Computed values

## cubic Y2O3 in Ia-3, Al on Y's site next to F on O's site, charge -1, on the Y site with 6 O at 2.25 to 2.33 Å, atom: Al with 3 O at 1.82 to 1.86 Å and 3 Y at 2.96 to 3.02 Å, part of the defect
r²SCAN ΔSCF results
remark: such values missed their lab check, which had only other elements
core-level Al 2p binding-energy shift (relative to Al on Y's site at charge 0): -1.74 eV
initial-state part of the Al 2p shift (relative to Al on Y's site at charge 0): -1.22 eV
final-state (screening) part of the Al 2p shift (relative to Al on Y's site at charge 0): -0.52 eV

## wurtzite AlN, carbon-yttrium pair (C_N–Y_Al), charge +3, atom: Al with 4 N at 1.81 to 2.28 Å and 1 C at 1.99 Å, 2.0 Å from the defect
PBEsol ΔSCF on r²SCAN geometries results
remark: such values missed their lab check, which had only other elements; an unsure alignment
core-level Al 2p binding-energy shift (relative to the perfect crystal): 1.57 eV

## α-Al₂O₃ in R3̄c, nitrogen-yttrium pair (N_O–Y_Al), charge +1, atom: Al with 5 O at 1.79 to 2.05 Å and 1 N at 1.89 Å, 1.9 Å from the defect
PBEsol ΔSCF on r²SCAN geometries results
remark: such values missed their lab check, which had only other elements
core-level Al 2p binding-energy shift (relative to the perfect crystal): 0.38 eV

## amorphous Al₂O₃/amorphous InGa₃Zn₂O₈ heterostructure, Al atom (bonded to 4 O at 1.71 to 1.86 Å; 1.9 Å from the defect's centre; 0.4 Å into the amorphous InGa3Zn2O8 from the interface) at N on O's site with added H (charge +6; 1.6 Å into the amorphous InGa3Zn2O8 from the interface) in a stack
PBEsol ΔSCF on HSE06 geometries results
remark: atoms' shifts narrowly missed their lab check; one small model of the interface; includes a wider rearrangement of the stack; an unsure alignment; a final state kept from drawing electrons into an empty level; the frozen core made Al's shifts 12% off in test molecules
core-level Al 2p binding-energy shift (relative to the same atom without the defect): 1.24 eV
initial-state part of the Al 2p shift (relative to the same atom without the defect): 1.13 eV
final-state (screening) part of the Al 2p shift (relative to the same atom without the defect): 0.11 eV

## amorphous Al₂O₃ layer on beta-Ga₂O₃(2̄01), Al atom (bonded to 1 H at 1.69 Å and 3 O at 1.77 to 1.78 Å; bonded to the added H; 0.5 Å into the amorphous Al2O3 from the interface) at an O vacancy with added 2 H (charge +2; 0.6 Å into the amorphous Al2O3 from the interface) in a stack
r²SCAN ΔSCF on HSE06 geometries results
remark: atoms' shifts narrowly missed their lab check; one small model of the interface; the glass has partly ordered; atoms move off their sites; the frozen core made Al's shifts 12% off in test molecules
core-level Al 2p binding-energy shift (relative to the same atom without the defect): 0.38 eV